According to r2SCAN, Sc4C3 in R-3m, No. 166 has a magnetic moment of 0.00 μB/atom.

According to r2SCAN, Y3SbAs2 in P-3m1, No. 164 has a magnetic moment of 0.00 μB/atom.

At the r2SCAN level, TaMoC in P4/nmm, No. 129 shows a magnetic moment of 0.00 μB/atom.

At the r2SCAN+U level, Cu3WO5 in P2_1/m, No. 11 shows a magnetic moment of 0.00 μB/atom.